{"compound": "Si0.5Ge0.5(100)-2×1 capped with one F per dimer atom", "system": "etch step (*Ge)GeF3 → *GeF + GeF2(g) (GeF2 leaving; once the site has reacted with 2 F2), surface unit cell of 1.22 nm²", "method": "r²SCAN+rVV10", "remark": "one random arrangement of the alloy; other bonds change too", "ZPE correction to E_a [eV]": -0.04, "ZPE(separated products) − ZPE(reactants) [eV]": -0.06}
{"compound": "amorphous SiO2 with 2.1 OSiMe3 and 2.1 OH per nm²", "system": "etch step (*O)3Si(OH) + HF(g) + HF(g) → (*O)3SiF + HF(g) + H2O(g) (HF replacing OH, with a second HF as the proton's relay), at the Si that starts bonded to O at 1.60, O at 1.61, O at 1.62 and O at 1.65 Å, whose 1.62 Å bond breaks, 1.45 nm² cell", "method": "r²SCAN+rVV10", "remark": "one patch of a glass that a learned potential made; one site of one small amorphous model", "ZPE correction to the activation energy from the adsorbed state [eV]": 0.02, "ZPE correction to the transition-state energy relative to the separated reactants [eV]": 0.19, "ΔZPE for co-adsorption of both molecules prior to reaction [eV]": 0.17, "ZPE(separated products) − ZPE(separated reactants) [eV]": 0.01}
{"compound": "mono-Cl-terminated Si(100)-(2×1) (one Cl bonded to each dimer atom)", "system": "etch step Cl(g) → Cl (on its neighbour Si), with none of the surface's bonds parted (the first reaction of Cl• near the Si-Si back bond of (*O)(*Si)(*SiCl)SiCl; O inserted in one of its back bonds), surface unit cell of 1.18 nm²", "method": "r²SCAN+rVV10", "remark": "its electronic state is in doubt; the etchant has already bound at the start; the path was followed in a higher electronic state; the saddle may be that of another motion", "vibrational zero-point correction to ΔE‡, relative to the first structure on the path [eV]": -0.03}
{"compound": "(2×1)-reconstructed Ge(100) surface with each dimer atom capped by a single H", "system": "etch step (*Ge)2(*GeH)GeCl + HCl(g) → (*Ge)2GeCl2 + *GeH2 (HCl breaking the Ge-Ge dimer bond), 1.28 nm² supercell", "method": "r²SCAN+rVV10", "ZPE correction to the activation energy from the adsorbed state [eV]": -0.08, "ZPE correction to the transition-state energy relative to the separated reactants [eV]": -0.05, "ZPE correction to the reactant adsorption energy [eV]": 0.04, "ΔZPE of reaction, from isolated reactants to product [eV]": 0.05}
{"compound": "NH2/H-terminated AlN(10-10) (one NH2 per surface Al, one H per surface N)", "system": "reaction N-H* + Ti(OiPr)4 → N-Ti(OiPr)3* + iPrOH (first ligand exchange), 0.93 nm² surface cell", "method": "r²SCAN+rVV10", "remark": "crowded by its periodic images", "zero-point energy correction to the activation barrier from the adsorbed state [eV]": -0.09, "zero-point energy correction to the transition-state energy relative to the separated reactants [eV]": -0.08}
{"compound": "chlorinated rutile TiO2(110), with 2.6 terminal Cl and 2.6 bridging Cl per nm²", "system": "etch step *TiCl2 + HF(g) → *TiCl2-F + H (on 1 O), where F is shared with Ti (HF splitting its H-F bond), at a site where one Ti atom starts bonded to O at 1.83, O at 1.84, O at 1.96, O at 2.01, Cl at 2.47, Cl at 2.50 Å, 1.15 nm² cell", "method": "r²SCAN+rVV10", "remark": "includes the strain of a crowded layer; sensitive to the slab's thickness; the saddle covers only a later part of the step", "zero-point correction to the activation barrier from the adsorbed state [eV]": 0.00, "zero-point energy correction to the transition-state energy, relative to the separated reactants [eV]": 0.07}
{"compound": "clean GaAs(110) surface", "system": "etch step *GaBr + Br2(g) → *GaBr-Br + Br (on 1 As), where Br is shared with Ga (Br2 splitting its Br-Br bond; once the site has reacted with 1 Br2), 1.35 nm² supercell", "method": "r²SCAN+rVV10", "remark": "the molecule first splits at other atoms; the saddle covers only a later part of the step", "zero-point correction to the activation barrier (from the start of the path) [eV]": -0.01, "ZPE correction to the transition-state energy relative to the separated reactants [eV]": 0.01}
{"compound": "amorphous Si3N4 with 4.3 NH2 and 4.3 NH per nm²", "system": "etch step (*N)3SiF + HCl(g) → (*N)2SiClF + *NH (HCl breaking the Si-N back bond), at the Si that starts bonded to F at 1.61, N at 1.74, N at 1.74 and N at 1.75 Å, whose 1.74 Å bond breaks, 1.16 nm² cell", "method": "r²SCAN+rVV10", "remark": "a proton is already shared or passed in the adsorbed state; one patch of a glass that a learned potential made; one site of one small amorphous model; the saddle covers only a later part of the step; the surface is metastable, as it has a lower form", "ZPE correction to the activation energy from the adsorbed state [eV]": -0.02}
{"compound": "clean InAs(110) surface", "system": "etch step HCl(g) → Cl (on 1 In) + H (on 1 As) (HCl splitting its H-Cl bond, starting over In and As), 1.57 nm² supercell", "method": "r²SCAN+rVV10", "ZPE correction to the activation energy from the adsorbed state [eV]": -0.04, "ZPE correction to the transition-state energy relative to the separated reactants [eV]": -0.03, "ZPE correction to the reactant adsorption energy [eV]": 0.01, "ΔZPE of reaction, from isolated reactants to product [eV]": 0.04}
{"compound": "pristine mixed-dimer-terminated InP(001)-2×4", "system": "reaction CCl4(g) → CCl3* + Cl* (dissociative adsorption; CCl3 goes to the P atom and Cl to the In atom) at the two atoms of one dimer (bare In and bare P), surface cell area 2.77 nm²", "method": "r²SCAN+rVV10", "zero-point energy correction to the activation energy from the adsorbed state [eV]": -0.03, "zero-point energy correction to the transition-state energy relative to the separated reactants [eV]": -0.02, "zero-point energy correction to the adsorption energy before reaction [eV]": 0.01, "ΔZPE of reaction (separated reactants → product) [eV]": 0.01}
{"compound": "ScF3(100) at its sixfold site", "system": "ligand transfer F* + TiCl4 → Cl* + TiFCl3, which hands Cl to a top Sc atom (originally bonded to 6 F), 1.62 nm² cell", "method": "r²SCAN+rVV10", "zero-point correction to the activation barrier from the adsorbed state [eV]": -0.01, "zero-point energy correction to the transition-state energy, relative to the separated reactants [eV]": 0.03, "zero-point correction to the adsorption energy before reaction [eV]": 0.04, "ΔE_ZPE for the reaction, from isolated reactants to isolated products [eV]": 0.01}
{"compound": "fluorinated α-Al2O3(0001) with 15.3 F/nm²", "system": "ligand transfer F* + SnCl4 → Cl* + SnFCl3, which hands Cl to a top Al atom (originally bonded to 3 O and 3 F), surface unit cell of 1.37 nm²", "method": "r²SCAN+rVV10", "zero-point correction to the activation barrier from the adsorbed state [eV]": -0.01, "zero-point energy correction to the transition-state energy, relative to the separated reactants [eV]": 0.00, "zero-point correction to the adsorption energy before reaction [eV]": 0.01}
{"compound": "4H-SiC(0001), with one OH on each top Si atom", "system": "reaction O-H* + SiH3(NiPr2) → O-SiH3* + HNiPr2 (first ligand exchange), 0.98 nm² cell", "method": "r²SCAN+rVV10", "remark": "on the hexagonally stacked one of this polytype's two terraces", "zero-point energy correction to the activation energy from the adsorbed state [eV]": -0.08, "zero-point energy correction to the transition-state energy relative to the separated reactants [eV]": -0.08, "zero-point energy correction to the adsorption energy before reaction [eV]": 0.00, "change in zero-point energy from the separated reactants to the separated products [eV]": 0.03}
{"compound": "bare In0.5Ga0.5As(110)", "system": "etch step NF3(g) → F (on 1 In) + NF2 (on 1 As) (NF3 breaking its N-F bond), 1.46 nm² cell", "method": "r²SCAN+rVV10", "remark": "the alloy is an ordered stand-in", "ZPE correction to the activation energy from the adsorbed state [eV]": -0.03, "ZPE correction to the transition-state energy relative to the separated reactants [eV]": -0.02, "ZPE correction to the reactant adsorption energy [eV]": 0.01, "ΔZPE of reaction, from isolated reactants to product [eV]": -0.02}
{"compound": "hydroxylated bixbyite In2O3(111), with 3.4 bridging OH per nm²", "system": "reaction O-H* + Sn(OMe)4 → O-Sn(OMe)3* + MeOH (first ligand exchange), 1.78 nm² cell", "method": "r²SCAN+rVV10", "remark": "the saddle may be that of another motion", "zero-point energy correction to the activation energy from the adsorbed state [eV]": 0.01, "zero-point energy correction to the transition-state energy relative to the separated reactants [eV]": 0.07}
{"compound": "clean monoclinic ZrO2(-111)", "system": "reaction Sn(NMe2)4 → Sn(NMe2)3* + NMe2* (dissociative adsorption), 1.33 nm² surface cell", "method": "r²SCAN+rVV10", "zero-point energy correction to the activation barrier from the adsorbed state [eV]": -0.03, "zero-point energy correction to the transition-state energy relative to the separated reactants [eV]": -0.02, "zero-point energy correction to the adsorption energy before reaction [eV]": 0.01, "ΔZPE of reaction from the separated reactants to the product [eV]": -0.01}